pristine TiN(100) against an amorphous SiO$_2$ surface carrying 4.1 OH groups per nm², initial uptake of MoCl5 after the inhibitor butyl(dimethylamino)dimethylsilane (100 Pa; a layer with a one-molecule gap in each cell wherever it stays), gas-phase precursor at a pressure of 10 Pa; transition-state theory on optB88-vdW//r²SCAN+rVV10 (no better than guessing on published processes) (remark: r2SCAN+rVV10 missed its lab check on sticking probabilities; first steps on ideal surfaces, not a film's selectivity; one patch of a glass that a learned potential made; the slab has a lower form; this approach missed its lab check on selectivity; uptake on SiO2 is rough; uptake on TiN(100) may be too high); log10 of the uptake rate on TiN(100) over that on SiO2 (250 °C) 3.4; log10 of the uptake rate on TiN(100) over that on SiO2 (400 °C) 3.8